Computed values

Formula; Symmetry; Case; Theory; Density of states within about 0.4 eV of the Fermi level [states/eV per atom]
NiMgSi; Pnma; Co substitutional on Ni (CoNi), 1/8 substitution; rMS-RPBEl; 0.356
Sc₅CCl₈; C2/m; -; HSE06; 0.245